First-principles data

With r²SCAN+U, we obtain for Ba3CrTa2O9 (space group C2/m) an average on-site plus induced spin moment μ$_s$ per Cr of 4 Bohr magnetons. With DFT (r2SCAN), we obtain for FeRh$_3$Ga$_4$ (space group P4/mmm, No. 123) an average on-site plus induced spin moment μ$_s$ per Fe of 2 Bohr magnetons. With r²SCAN+U, we obtain for Mg2MnTaO6 (space group P21/m) an average on-site plus induced spin moment μ$_s$ per Mn of 4 Bohr magnetons. With DFT (r2SCAN), we obtain for Ba$_4$TiIrO$_8$ (space group Cmmm, No. 65) an average on-site plus induced spin moment μ$_s$ per Ir of 1 Bohr magnetons. Calculations on CsRb$_5$ZnFeO$_5$ (space group Cm, No. 8) with r²SCAN+U yield an average on-site plus induced spin moment μ$_s$ per Fe of 4 Bohr magnetons. With r²SCAN+U, we obtain for GaAlVF$_6$ (space group P312, No. 149) an average on-site plus induced spin moment μ$_s$ per V of 3 Bohr magnetons. With r²SCAN+U, we obtain for CoFeF$_5$ (space group Immm, No. 71) an average on-site plus induced spin moment μ$_s$ per Co of 3 Bohr magnetons and an average on-site plus induced spin moment μ$_s$ per Fe of 5 Bohr magnetons. With DFT (r2SCAN), we obtain for Hf$_4$MnCu (space group P4/mmm, No. 123) an average on-site plus induced spin moment μ$_s$ per Mn of 3.59 Bohr magnetons. Calculations on Cs$_4$Fe$_2$O$_5$ (space group C2/c, No. 15) with DFT (r2SCAN) yield an average on-site plus induced spin moment μ$_s$ per Fe of 4.74 Bohr magnetons. Calculations on CoMnTeO$_6$ (space group P4$_2$nm, No. 102) with r²SCAN+U yield an average on-site plus induced spin moment μ$_s$ per Co of 3 Bohr magnetons and an average on-site plus induced spin moment μ$_s$ per Mn of 3 Bohr magnetons. Calculations on ScZrAu$_2$Zn$_2$ (space group P$\bar{3}$m1, No. 164) with DFT (r2SCAN) yield an average on-site plus induced spin moment μ$_s$ per Zr of 0.84 Bohr magnetons. Calculations on SrFeZnP (space group P4/nmm) with DFT (r2SCAN) yield an average on-site plus induced spin moment μ$_s$ per Fe of 2.28 Bohr magnetons. With r²SCAN+U, we obtain for Pr$_2$NiZrO$_6$ (space group P2$_1$/c, No. 14) an average on-site plus induced spin moment μ$_s$ per Ni of 2 Bohr magnetons. With r²SCAN+U, we obtain for Ti$_2$VO$_6$ (space group Pnnm, No. 58) an average on-site plus induced spin moment μ$_s$ per V of 1 Bohr magnetons. Calculations on FeMoO₄F (space group C2/c) with DFT (r2SCAN) yield an average on-site plus induced spin moment μ$_s$ per Fe of 4.89 Bohr magnetons. Calculations on YCrF$_5$ (space group P2$_1$/c, No. 14) with r²SCAN+U yield an average on-site plus induced spin moment μ$_s$ per Cr of 4 Bohr magnetons.